First-principles data

With HSE06, we obtain for a stack of amorphous HfO2 between Ti3AlC(001) electrodes (remark: one small model of the interface; run without spin) an areal density of electrons transferred to the electrode (Bader) of -3.32 per nm². With r2SCAN, we obtain for a stack of amorphous HfO2 between TaN(001) electrodes with 4.8 more O per nm² (remark: one small model of the interface) an areal density of electrons transferred to the electrode (Bader) of -5.71 per nm². Calculations on a metal–insulator–metal stack of a-ZrO2 between TiN(001) electrodes, with 5.2 more O atoms per nm² with HSE06 (remark: one small model of the interface) yield an areal density of electrons transferred to the electrode (Bader) of -5.67 per nm². With HSE06, we obtain for a stack of monoclinic HfO2(010) between TiN(001) electrodes with 3.7 more O per nm² (remark: one small model of the interface) an areal density of electrons transferred to the electrode (Bader) of -4.50 per nm². With HSE06, we obtain for a stack of monoclinic HfO2(010) between W(110) electrodes (remark: one small model of the interface) an areal density of electrons transferred to the electrode (Bader) of -1.69 per nm². With PBEsol, we obtain for a metal–insulator–metal stack of a-Al2O3 between TiN(001) electrodes, with 5.2 more O atoms per nm² (remark: one small model of the interface) an areal density of electrons transferred to the electrode (Bader) of -4.81 per nm². With HSE06, we obtain for a W(110)/a-Al2O3/W(110) sandwich structure (remark: one small model of the interface) an areal density of electrons transferred to the electrode (Bader) of -1.23 per nm². With HSE06, we obtain for an a-Al2O3 film with Mo(110) top and bottom electrodes and 6.2 × 10¹⁴ extra O atoms/cm² (remark: one small model of the interface) an areal density of electrons transferred to the electrode (Bader) of -7.73 per nm². Calculations on a stack of orthorhombic Hf0.5Zr0.5O2 between TiN(111) electrodes with PBEsol (remark: one small model of the interface) yield an areal density of electrons transferred to the electrode (Bader) of -5.66 per nm². Calculations on a stack of monoclinic HfO2(010) between Mo(110) electrodes with PBEsol (remark: one small model of the interface) yield an areal density of electrons transferred to the electrode (Bader) of -1.91 per nm². Calculations on a metal–insulator–metal stack of a-Ta2O5 between TiN(001) electrodes, with 5.2 more O atoms per nm² with HSE06 (remark: one small model of the interface) yield an areal density of electrons transferred to the electrode (Bader) of -5.61 per nm². With LAK, we obtain for a metal–insulator–metal stack of a-SiO2 between TaN(001) electrodes, with 4.0 more O atoms per nm² (remark: one small model of the interface) an areal density of electrons transferred to the electrode (Bader) of -5.05 per nm². Calculations on a Ru(0001)/a-Al2O3/Ru(0001) sandwich structure with r2SCAN (remark: one small model of the interface) yield an areal density of electrons transferred to the electrode (Bader) of 0.13 per nm².